Simulation summary

* boundary diffusion of Pb in fcc Rh along the Σ11 (113)[1-10] symmetric tilt boundary: GGA-PBEsol (remark: the same calculation in r2SCAN missed its lab check) Q ∥ [1-10] (incl. any defect formation) 2.63 eV, Q ∥ [33-2] (incl. any defect formation) 3.37 eV, activation energy in the easiest direction minus the bulk value -0.95 eV, Q_gb − Q_v + E_seg (minimum over directions, E_seg < 0 for segregation) -1.46 eV
* H diffusion along the coincidence interface of Mo(110) with Ti(0001), matched at 15:14 surface cells, rotated by 0.4°, Ti strained by 1.4% and -0.6%: r²SCAN (remark: this method missed its lab check; an idealized interface; the defect probably lies lower away from the interface; a lower structure of the clean boundary exists) Q ∥ [-111] (incl. any defect formation) 0.45 eV, Q ∥ [1-12] (incl. any defect formation) 0.34 eV, activation energy in the easiest direction minus the bulk value 0.17 eV, Q_gb − Q_v + E_seg (minimum over directions, E_seg < 0 for segregation) -0.97 eV
* grain boundary diffusion of C along the Σ5 (210)[001] symmetric tilt grain boundary in fcc Au: RPBE (remark: the same calculation in r2SCAN missed its lab check) Q ∥ [001] (incl. any defect formation) 0.39 eV, Q ∥ [1-20] (incl. any defect formation) 0.46 eV, activation energy in the easiest direction minus the bulk value -0.11 eV, Q_gb − Q_v + E_seg (minimum over directions, E_seg < 0 for segregation) -0.70 eV
* Si diffusion along the W Σ13(510)[001] symmetric tilt GB (bcc): RPBE (remark: the same calculation in r2SCAN missed its lab check; may depend on the cell's width) Q ∥ [1-50] (incl. any defect formation) 4.90 eV, activation energy in the easiest direction minus the bulk value -1.33 eV, Q_gb − Q_v + E_seg (minimum over directions, E_seg < 0 for segregation) -3.22 eV
* C diffusion along the Σ13 (510)[001] symmetric tilt grain boundary in fcc Cu: GGA-PBEsol (remark: the same calculation in r2SCAN missed its lab check) Q ∥ [001] (incl. any defect formation) 0.63 eV, Q ∥ [1-50] (incl. any defect formation) 1.51 eV, activation energy in the easiest direction minus the bulk value -0.56 eV, Q_gb − Q_v + E_seg (minimum over directions, E_seg < 0 for segregation) -1.55 eV
* Sn diffusion along the coincidence interface of Cu(111) with bcc Ta(110), heterointerface cell of 14:10 surface cells at 10.2°, Ta lattice strained to fit by 3.1% and -2.7%: GGA-PBEsol (remark: the same calculation in r2SCAN missed its lab check; an idealized interface; may depend on the cell's width) Q ∥ [-101] (incl. any defect formation) 1.71 eV, Q ∥ [1-21] (incl. any defect formation) 1.71 eV, activation energy in the easiest direction minus the bulk value -0.07 eV, Q_gb − Q_v + E_seg (minimum over directions, E_seg < 0 for segregation) -0.49 eV
* interfacial diffusion of C at the Cu(111)/β-Si3N4(0001) coincidence interface, 9:1 coincidence cell, rotation angle 0°, Si3N4 strained by -0.3% and -0.3%: r²SCAN (remark: this method missed its lab check; an idealized interface) Q ∥ [-101] (incl. any defect formation) 1.76 eV, Q ∥ [1-21] (incl. any defect formation) 1.76 eV, activation energy in the easiest direction minus the bulk value 0.60 eV, Q_gb − Q_v + E_seg (minimum over directions, E_seg < 0 for segregation) -0.54 eV
* boundary diffusion of Ag in fcc Ir along the Σ11 (113)[1-10] symmetric tilt boundary: RPBE (remark: the same calculation in r2SCAN missed its lab check) Q ∥ [1-10] (incl. any defect formation) 2.61 eV, Q ∥ [33-2] (incl. any defect formation) 3.52 eV, activation energy in the easiest direction minus the bulk value -1.17 eV, Q_gb − Q_v + E_seg (minimum over directions, E_seg < 0 for segregation) -1.60 eV
* diffusive transport of scandium in the bulk of aluminum: GGA-PBEsol (remark: the same calculation in r2SCAN missed its lab check) activation energy for diffusion (including any defect formation energy) 1.63 eV
* lateral F transport along the coincidence interface of the (111) face of Cu with the Si-terminated (111) face of 3C-SiC, 13:9 coincidence cell, rotation angle 13.9°, SiC strained by -1.4% and -1.4%: RPBE (remark: the same calculation in r2SCAN missed its lab check; an idealized interface) Q ∥ [-101] (incl. any defect formation) 2.41 eV, Q ∥ [1-21] (incl. any defect formation) 2.41 eV, activation energy in the easiest direction minus the bulk value 1.37 eV, Q_gb − Q_v + E_seg (minimum over directions, E_seg < 0 for segregation) -0.88 eV
* H diffusion along the coincidence interface of Cu(111) with N-terminated wurtzite AlN(000-1), 13:9 coincidence cell, rotation angle 13.9°, AlN strained by -2.2% and -2.2%: GGA-PBEsol (remark: the same calculation in r2SCAN missed its lab check; an idealized interface; some host atoms leave their sites in the lowest form; the cell's two interfaces act on each other across the thin layer) Q ∥ [-101] (incl. any defect formation) 0.96 eV, Q ∥ [1-21] (incl. any defect formation) 0.96 eV, activation energy in the easiest direction minus the bulk value 0.55 eV, Q_gb − Q_v + E_seg (minimum over directions, E_seg < 0 for segregation) -0.38 eV
* Si diffusion along the (10-12)[1-210] symmetric tilt grain boundary in hcp Ru: GGA-PBEsol (remark: the same calculation in r2SCAN missed its lab check) Q ∥ [1-210] (incl. any defect formation) 3.66 eV, Q ∥ [10-1-1] (incl. any defect formation) 4.21 eV
* lateral Mg diffusion within the coincidence-lattice interface of Cu(111) on N-terminated TiN(111), 4:3 coincidence cell, rotation angle 30°, TiN strained by -2.4% and -2.4%: GGA-PBEsol (remark: the same calculation in r2SCAN missed its lab check; an idealized interface) Q ∥ [-101] (incl. any defect formation) 1.01 eV, Q ∥ [1-21] (incl. any defect formation) 1.01 eV, activation energy in the easiest direction minus the bulk value -0.87 eV, Q_gb − Q_v + E_seg (minimum over directions, E_seg < 0 for segregation) -1.89 eV
* Ti diffusion along the coincidence interface of Ir(111) with Ti-terminated TiN(111), 16:13 coincidence cell, rotation angle 13.9°, TiN strained by 0.8% and 0.8%: RPBE (remark: the same calculation in r2SCAN missed its lab check; an idealized interface; metastable, as the host can rebuild around the defect) Q ∥ [-101] (incl. any defect formation) 3.60 eV, Q ∥ [1-21] (incl. any defect formation) 3.60 eV, activation energy in the easiest direction minus the bulk value -0.55 eV, Q_gb − Q_v + E_seg (minimum over directions, E_seg < 0 for segregation) -0.41 eV
* lateral S transport along the coincidence interface of the (111) face of Rh with the Si-terminated (111) face of 3C-SiC, 4:3 coincidence cell, rotation angle 30°, SiC strained by 0.7% and 0.7%: GGA-PBEsol (remark: the same calculation in r2SCAN missed its lab check; an idealized interface) Q ∥ [-101] (incl. any defect formation) 2.08 eV, Q ∥ [1-21] (incl. any defect formation) 2.08 eV, activation energy in the easiest direction minus the bulk value -0.43 eV, Q_gb − Q_v + E_seg (minimum over directions, E_seg < 0 for segregation) -1.04 eV
* diffusion of Y along the Rh(111)–α-Al2O3(0001) coincidence boundary, Al2O3 being Al-terminated, 3:1 coincidence cell, rotation angle 30°, Al2O3 strained by -2.2% and -2.2%: GGA-PBEsol (remark: the same calculation in r2SCAN missed its lab check; an idealized interface; the cell's two interfaces act on each other across the thin layer) Q ∥ [-101] (incl. any defect formation) 2.36 eV, Q ∥ [1-21] (incl. any defect formation) 2.36 eV, activation energy in the easiest direction minus the bulk value -1.10 eV, Q_gb − Q_v + E_seg (minimum over directions, E_seg < 0 for segregation) -3.04 eV